formula; symmetry; system; theory; remark; result
NbGa3; I4/mmm; r2SCAN structure; PBEsol + Boltzmann transport with a constant mean free path; the same calculation in r2SCAN missed its lab check; "ordinary weak-field Hall coefficient at 295 K (negative if electron-like) (field along a) -13.2 ×10⁻¹⁰ m³/C; ordinary weak-field Hall coefficient at 295 K (negative if electron-like) (field along c) 27.0 ×10⁻¹⁰ m³/C; ordinary weak-field Hall coefficient at 295 K (negative if electron-like) (averaged over directions) 0.212 ×10⁻¹⁰ m³/C"
hexagonal tungsten carbide; -; r2SCAN structure; r2SCAN + Boltzmann transport with a constant mean free path; this method missed its lab check; "ordinary weak-field Hall coefficient at 295 K (negative if electron-like) (field along a) 8.83 ×10⁻¹⁰ m³/C; ordinary weak-field Hall coefficient at 295 K (negative if electron-like) (field along c) 14.3 ×10⁻¹⁰ m³/C; ordinary weak-field Hall coefficient at 295 K (negative if electron-like) (averaged over directions) 10.7 ×10⁻¹⁰ m³/C"
tetragonal Mg2Ir5ZnB2; P4/mbm, tetragonal; r2SCAN structure; r2SCAN + spin-orbit coupling + Boltzmann transport with a constant mean free path; "the same calculation in r2SCAN missed its lab check; a component's sign depends on the scattering that is assumed; so anisotropic that a polycrystal's value can lie far from the mean"; "ordinary weak-field Hall coefficient at 295 K (negative if electron-like) (field along a) 2.70 ×10⁻¹⁰ m³/C; ordinary weak-field Hall coefficient at 295 K (negative if electron-like) (field along c) 1.71 ×10⁻¹⁰ m³/C; ordinary weak-field Hall coefficient at 295 K (negative if electron-like) (averaged over directions) 2.37 ×10⁻¹⁰ m³/C"
LaFe4P12; Im-3; r2SCAN structure; LAK + Boltzmann transport with a constant relaxation time; the same calculation in r2SCAN missed its lab check on Hall coefficients for a constant mean free path; ordinary weak-field Hall coefficient at 295 K (negative if electron-like) 11.8 ×10⁻¹⁰ m³/C